Calculated properties

According to DFT (LDA), neutral As on the Nb site (site 1 of 6) in AsNb3P3Ta (space group Cm, No. 8) (calculated in a cell of 32 atoms) has a density of states within about 0.4 eV of the Fermi level of 0.369 states/eV per atom.
According to WC, a substitutional Co impurity at the Ni site (site 5 of 5) in FeMnNi6 (space group P4/mmm, No. 123) (4.17% Co doping) has a density of states within about 0.4 eV of the Fermi level of 0.894 states/eV per atom, a spin polarisation near the Fermi level of -14.72 %, a net spin moment of the cell of 38.82 μB and a largest spin moment on one atom of 3.045 μB.
According to AM05, a substitutional K impurity at the Sr site in B2NRh2Sr (space group I4/mmm, No. 139) (site fraction 1/5) has a density of states within about 0.4 eV of the Fermi level of 0.362 states/eV per atom.
According to DFT (PBEsol), a substitutional N impurity at the O site (2-fold site) in HgO6PdRh2 (space group Cmmm, No. 65) (site fraction 1/18) has a density of states within about 0.4 eV of the Fermi level of 0.531 states/eV per atom.
At the DFT (r2SCAN) level, a substitutional Sn impurity at the Ru site (site 2 of 2) in nine-layer rhombohedral barium ruthenate (site fraction 1/6) (remark: doubtful: the average over energy may be far from the value at the Fermi level itself, and can even change the other way) shows a density of states within about 0.4 eV of the Fermi level of 0.569 states/eV per atom.
According to optPBE-vdW, a substitutional Ir impurity at the Cu site in AsCu3S4 (space group P-43m, No. 215) (site fraction 1/12) has a density of states within about 0.4 eV of the Fermi level of 0.379 states/eV per atom.
At the hybrid DFT (HSE06) level, a substitutional Sn impurity at the Ge site in Ge3Ti5 (space group P-31m, No. 162) (site fraction 1/18) shows a density of states within about 0.4 eV of the Fermi level of 0.435 states/eV per atom.
According to hybrid DFT (HSE06), TaW3Nb (space group Fmm2) has a density of states within about 0.4 eV of the Fermi level of 0.508 states/eV per atom.
At the DFT (r2SCAN) level, In3N4Y (space group Pm-3m, No. 221) (remark: doubtful: the average over energy may be far from the value at the Fermi level itself, and can even change the other way) shows a density of states within about 0.4 eV of the Fermi level of 0.117 states/eV per atom.
According to hybrid DFT (HSE06), GdPd2SiGe (space group Cmcm) has a density of states within about 0.4 eV of the Fermi level of 0.370 states/eV per atom, a spin polarisation near the Fermi level of -5.70 %, a largest spin moment on one atom of 7.122 μB and an energy of mixing from GdPd2Si2 and GdPd2Ge2 in the I4/mmm structure of -4.046 meV/atom.
According to DFT (LDA), a substitutional O impurity at the S site in BiCa2S (space group R-3m, No. 166) (site fraction 1/7) has a density of states within about 0.4 eV of the Fermi level of 0.185 states/eV per atom.
At the DFT (PBEsol) level, a substitutional Na impurity at the Al site in NiAs-type aluminum arsenide (4.17% Na doping) shows a density of states within about 0.4 eV of the Fermi level of 0.317 states/eV per atom.
At the DFT (PBEsol) level, La2Si2TiZr (space group P-4m2, No. 115) shows a density of states within about 0.4 eV of the Fermi level of 1.185 states/eV per atom and an energy of mixing from LaZrSi and LaTiSi in the P4/nmm structure of 6.186 meV/atom.
At the BEEF-vdW level, CaHf2Ir2 (space group Fmmm, No. 69) shows a density of states within about 0.4 eV of the Fermi level of 0.615 states/eV per atom.
At the DFT (LDA) level, a substitutional N impurity at the O site (site 2 of 3) in Cu2O5Sr3 (space group Immm, No. 71) (site fraction 1/25) shows a density of states within about 0.4 eV of the Fermi level of 0.266 states/eV per atom.
According to SCAN+rVV10, a substitutional Ba impurity at the Sr site in Ge3Mg4Sr (space group P4/mmm, No. 123) (site fraction 1/4) has a density of states within about 0.4 eV of the Fermi level of 0.146 states/eV per atom.
At the DFT (PBEsol) level, a neutral vacancy on the W sublattice in ordered TaW0.5Mo0.5 (space group F-43m, No. 216) (calculated in a cell of 32 atoms) shows a density of states within about 0.4 eV of the Fermi level of 0.798 states/eV per atom.
At the DFT (PBEsol) level, a neutral Ga vacancy (site 4 of 6) in Ga3AlN3P (space group P3m1) (48-atom cell) shows a density of states within about 0.4 eV of the Fermi level of 0.169 states/eV per atom.
At the HSE06+D3(BJ) level, a substitutional As impurity at the S site (site 4 of 4) in S8TaW3 (space group Imm2, No. 44) (site fraction 1/16) shows a density of states within about 0.4 eV of the Fermi level of 0.189 states/eV per atom.
At the DFT (r2SCAN) level, a neutral vacancy on the Zn sublattice (site 1 of 2) in AlBaZn2 (space group R3m, No. 160) (calculated in a cell of 32 atoms) shows a density of states within about 0.4 eV of the Fermi level of 0.614 states/eV per atom.
At the DFT (PBEsol) level, a substitutional Zr impurity at the Hf site in C3HfNb4 (space group P63/mmc, No. 194) (16.7% Zr doping) shows a density of states within about 0.4 eV of the Fermi level of 0.564 states/eV per atom.
According to r2SCAN+SOC, a neutral vacancy on the Si sublattice (10-fold site) in Ni2Si2TaTi (space group Amm2, No. 38) (calculated in a cell of 24 atoms) has a density of states within about 0.4 eV of the Fermi level of 0.607 states/eV per atom.
According to DFT (r2SCAN), a substitutional Fe impurity at the In site (next to 2 N) in As4In5N (space group Imm2, No. 44) (site fraction 1/15) has a density of states within about 0.4 eV of the Fermi level of 0.094 states/eV per atom, a spin polarisation near the Fermi level of -40.42 %, a net spin moment of the cell of 4.951 μB and a largest spin moment on one atom of 3.625 μB.
According to hybrid DFT (HSE06), I substituting for Br (site 2 of 3) in La4AuBr5 (space group C2/m) (1 in 15) has a density of states within about 0.4 eV of the Fermi level of 0.398 states/eV per atom.
According to BEEF-vdW, neutral Ir on the Sc site in Ir4ScY3 (space group P4/mmm, No. 123) (calculated in a cell of 32 atoms) has a density of states within about 0.4 eV of the Fermi level of 0.557 states/eV per atom.
At the hybrid DFT (HSE06) level, Ga substituting for Al in NbRu3Al2 (space group P4/mmm) (1 in 8) shows a density of states within about 0.4 eV of the Fermi level of 0.260 states/eV per atom.
According to hybrid DFT (HSE06), AlHf2 (space group I4/mcm, No. 140) has a density of states within about 0.4 eV of the Fermi level of 0.717 states/eV per atom.
According to DFT (PBEsol), a substitutional Zn impurity at the Mn site (site 2 of 2) in CrMn3S6 (space group R-3, No. 148) (site fraction 1/9) has a density of states within about 0.4 eV of the Fermi level of 0.601 states/eV per atom, a spin polarisation near the Fermi level of -23.62 %, a net spin moment of the cell of 12.95 μB and a largest spin moment on one atom of 2.379 μB.
At the DFT (r2SCAN) level, a neutral Pt vacancy (site 2 of 3) in Ca2Pt4ZnSi3 (space group P-4m2) (40-atom cell) shows a density of states within about 0.4 eV of the Fermi level of 0.456 states/eV per atom.
According to vdW-DF-cx, a substitutional Cd impurity at the In site in In3Ru2Sc3 (space group P-62m, No. 189) (site fraction 1/9) has a density of states within about 0.4 eV of the Fermi level of 0.706 states/eV per atom.
At the rVV10 level, a substitutional As impurity at the Te site (next to 1 Pt and 2 Sn) in PtS2SnTe2 (space group Pm, No. 6) (site fraction 1/8) (remark: doubtful: it relaxed to a cell whose proportions differ from the given one's by over 8%) shows a density of states within about 0.4 eV of the Fermi level of 0.351 states/eV per atom.
According to DFT (PBEsol), a neutral vacancy on the Pt sublattice in CoPtRuV (space group Pmmm, No. 47) (calculated in a cell of 32 atoms) has a density of states within about 0.4 eV of the Fermi level of 0.936 states/eV per atom.